Simulation summary

When Br substituting for N (site 2 of 2) in Mg3N2 in Ia-3 (1 in 16) is calculated with r2SCAN+rVV10, the substitution energy E_sub is 4.28 eV.

We ran GGA-PBEsol on a substitutional Sn impurity at the Si site (Sn_Si) in Ag₂SiS₃ in Cmc2₁ (1 of 6 replaced) and found that its substitution energy E_sub is 0.96 eV.